Calculated properties

| Crystal | Space group | Case | Theory | Remark | Result |
|---|---|---|---|---|---|
| electron-induced dipolar dissociation of gaseous Ru(O$_{2}$CH)$_{2}$ into Ru(O$_{2}$CH)⁺ and O$_{2}$CH⁻ | - | - | CCSD(T)//ωB97X-D3(BJ) | not checked against measurements | E$_{th}$ (thermochemical, 0 K) 8.94 eV |
| wurtzite Al$_{0.67}$Sc$_{0.33}$N alloyed with B at 8.33% of the cation sites | - | (0001) film at 0% biaxial strain, one quasi-random Al28Sc16B4N48 cell, single domain | r2SCAN meta-GGA | not checked against measurements | piezoelectric tensor component e$_{33}$ 2.04 C/m²; piezoelectric tensor component e$_{31}$ -0.75 C/m²; piezoelectric tensor component e$_{15}$ -0.24 C/m²; clamped-film piezoelectric coefficient e$_{31}$,f -2.02 C/m² |
| bare W(110) | - | reaction C6H6 → C6H5* + H* (by C-H scission), 1.13 nm² cell | r2SCAN+rVV10 | - | d$_{TS}$(C–H) of the bond cleaved in the reaction 1.67 Å; TS imaginary frequency (lower bound) 1127 cm⁻¹; ΔE$_{ZPE}$ of the transition state with respect to the isolated reactants -0.28 eV |
| gaseous MoMe3 | - | name: trimethylmolybdenum | ωB97X-D3(BJ) | - | zero point energy (ZPE) 2.823 eV |
| wurtzite AlN | P63mc | Pt on Al's site | r2SCAN with HSE06 band edges | spin-orbit coupling matters here, and is left out; less sure for a partly filled d or f shell; an unsure finite-size correction; the host's gap may be too narrow | triple acceptor level (2-/3-) above E$_{v}$ 4.35 eV; triple acceptor level (2-/3-) below E$_{c}$ 1.24 eV |
| scission of surface-bound CHC into surface-bound CH and a carbon adatom on the Al termination of Al$_{3}$Ta(110) | - | - | optB88-vdW//rev-vdW-DF2 | the same calculation in rev-vdW-DF2 missed its lab check; the saddle has no imaginary mode on a rigid slab | E$_{TS}$ − E$_{IS}$, with the adsorbed reactant as initial state 1.06 eV |
| amorphous multicomponent oxide with In, Ga and Zn cations in a mole ratio of 1:3:6 | - | O atom (neighbours Ga at 1.88 Å (which has 3 O), Zn at 2.04 Å (4 O), Zn at 2.10 Å (4 O), Zn at 2.16 Å (5 O); 3.1 Å from the defect) at an O vacancy (charge +1; the missing O was bonded to 1 Ga and 2 Zn; nearest metals Zn at 1.7 Å, Ga at 1.7 Å, Zn at 2.3 Å, Zn at 2.6 Å and Ga at 3.3 Å) | HSE06 on r2SCAN geometries | not checked against measurements; a learned potential made the glass; this form is never the stable one in HSE06 | isotropic ¹⁷O hyperfine constant a$_{iso}$ -30.9 MHz; smallest-magnitude principal component of the oxygen-17 hyperfine interaction -17.7 MHz; ¹⁷O HFC tensor principal value of intermediate magnitude -18.1 MHz; ¹⁷O hyperfine principal value (largest in magnitude) -56.8 MHz |
| transition state for MoOF$_{4}$ + Si(OH)(OSiH$_{3}$)$_{3}$ → MoO(OH)F$_{3}$ + SiF(OSiH$_{3}$)$_{3}$ in the gas phase | - | singlet path; second reactant: a molecular model of a lone silanol; surface modeled: silica | ωB97X-D3(BJ) | - | absolute frequency of the imaginary mode 67 cm⁻¹; Hirshfeld charge of the first reactant fragment 0.06 e |
| amorphous SiO2 with 4.1 Si-CH3 per nm² | - | reaction MoCl5 → MoCl4* + Cl* (opening one of the surface's Si-O bonds), 1.45 nm² cell | r2SCAN+rVV10 | may include the release of crowding strain; one patch of a glass that a learned potential made; the slab may have a lower form | Mo–O bond length of the newly formed bond in the product 1.80 Å; Cl–Si bond length of the newly formed bond in the product 2.05 Å |
| F-terminated Si(100)-(2×1), one F per dimer atom | - | etch step (*Si)SiF3 → *SiF + SiF2(g) (SiF2 leaving; once the site has reacted with 2 F2; Ge in place of one of the site's Si neighbours), 1.18 nm² cell | HSE06-D3(BJ)//r2SCAN+rVV10 | not checked against measurements | reaction energy with the adsorbed products as the final state 2.17 eV |
| In-Lu co-doped wurtzite AlN with 4.17% In and 4.17% Lu on the cation sites | - | stress-free, one quasi-random Al44In2Lu2N48 cell | HSE06 hybrid DFT | the same calculation in r2SCAN+rVV10 missed its lab check | electromechanical coupling coefficient k_t² 7.7 % |
| chlorinated monoclinic HfO2(-111), with 9.2 Cl per nm² | - | reaction Hf(C2H5)4* → Hf vacancy + Hf(C2H5)4(g) at a top Hf atom (originally bonded to 4 O and 3 Cl), 1.31 nm² cell | rev-vdW-DF2//r2SCAN+rVV10 | not checked against measurements; includes the strain of a crowded layer; may include a rearrangement of the surface | energy required for desorption of the etch product 1.03 eV |
| AlCl3 adsorbed on bare NiAl(110) | - | coverage 1.08 per nm², intact | r2SCAN+rVV10 | - | deformation energy of the surface 0.16 eV; E(adsorbate in adsorbed geometry) − E(relaxed free adsorbate) 1.48 eV; interaction energy (E$_{int}$) of the distorted fragments, adsorbate and surface -3.46 eV; non-local van der Waals contribution to the adsorption energy -0.40 eV; adsorption-induced change in zero-point energy 0.01 eV; maximum harmonic frequency of the adsorbate 517 cm⁻¹ |
| clean Ru(0001) | - | reaction Ru(EtCp)2 → C14H17Ru* + H* (by C-H scission; Ru(EtCp)2 = bis(ethylcyclopentadienyl)ruthenium) at a full inhibitor layer of acetylacetone (enol) (bound by Hacac → C5H7O2* + ½ H2; 2.5 per nm²), 1.57 nm² cell | rev-vdW-DF2//r2SCAN+rVV10 | not checked against measurements; the inhibitors move aside, over an unknown barrier | ΔE$_{rxn}$ (separated reactants → adsorbed products) -0.28 eV |
| bond-breaking step that turns adsorbed CH$_{3}$CHNCH$_{3}$ into adsorbed CH$_{3}$CNCH$_{3}$ plus hydrogen adatom on Al/Sc-terminated Al$_{3}$Sc(111) | - | - | rev-vdW-DF2 | - | r(C···H) of the scissile bond in the transition structure 1.59 Å; abs(ν$_{imag}$) at the TS, rigid slab 831 cm⁻¹; transition-state net Bader charge of the adsorbate -1.70 e; zero-point energy contribution to the forward activation barrier -0.14 eV |
| gaseous [InCl3]2 | - | name: indium trichloride dimer | ωB97X-D3(BJ) | - | zero point energy (ZPE) 0.215 eV; harmonic wavenumber of the lowest-frequency vibration 10 cm⁻¹; highest harmonic vibrational frequency 424 cm⁻¹ |